Formula	Symmetry	System	Theory	Calculated band gap [eV]	experiment
chalcopyrite CuInSe2	I-42d	+1.6% uniaxial strain along [110], other dimensions held	LDA	0.00	unstrained CuInSe2 (chalcopyrite, I-42d): band gap = 1.0 eV (298 K)
Al4AsSb3	R3m	using the Ga4AsSb3 cell parameters	LDA	0.39	-
A-La2O3	-	[11-20] axis strained uniaxially by +1.5%	r²SCAN	4.18	unstrained La2O3 (hexagonal, P-3m1): band gap = 5.8 eV
Y2ScZrP4 (yttrium scandium zirconium phosphide)	P2/m	-	OFR2	0.00	-